F interface diffusion at the Cu(111) ∥ TaN(0001) CSL interface (WC-type TaN, N termination), 4:3 coincidence cell, rotation angle 30°, TaN strained by -0.6% and -0.6% by RPBE (remark: the same calculation in r2SCAN missed its lab check; an idealized interface; some host atoms leave their sites in the lowest form) -> relative energy of interstitial F, referenced to the most stable F state there 1.26 eV